diffusion of oxygen along the Σ5 (210)[001] symmetrical tilt grain boundary in body-centered cubic molybdenum / DFT-PBEsol (remark: the same calculation in r2SCAN missed its lab check) / diffusion barrier of interstitial O along [001] 0.78 eV / diffusion barrier of interstitial O along [1-20] 1.69 eV
oxygen diffusion in bulk face-centered cubic aluminum / RPBE (remark: the same calculation in r2SCAN missed its lab check) / migration barrier of the interstitial O 1.01 eV
O diffusion along the Σ5 (001) twist grain boundary in fcc Rh / DFT-r2SCAN (remark: this method missed its lab check) / diffusion barrier of interstitial O along [310] 1.21 eV / diffusion barrier of interstitial O along [-130] 1.21 eV
O diffusion in bulk hcp Ru / DFT-PBEsol (remark: the same calculation in r2SCAN missed its lab check) / migration barrier of the interstitial O 1.04 eV
O diffusion along the coincidence interface of Cu(111) with Ti-terminated TiN(111), matched at 4:3 surface cells, rotated by 30°, TiN strained by -2.4% and -2.4% / RPBE (remark: the same calculation in r2SCAN missed its lab check; an idealized interface) / diffusion barrier of interstitial O along [-101] 0.65 eV / diffusion barrier of interstitial O along [1-21] 0.65 eV